Simulation summary

According to r²SCAN, Mg substituting for Na in NaHF2 (space group R-3m) (1 in 8) has a theoretical largest energy gap near the Fermi level of 7.503 eV and a theoretical E_gap (HOMO-LUMO) of 0.000 eV.